compound; symmetry; system; method; remark; 3D migration barrier [eV]; energy of the highest solute–vacancy exchange transition state above the lowest-energy solute–vacancy pair [eV]
AuAl2; Fm-3m; vacancy-mediated Cr diffusion, substitutional on the Al site, paired with V_Al; RPBE on r2SCAN geometries; "not checked against measurements; activation energies built on it missed their lab check"; 0.94; 1.01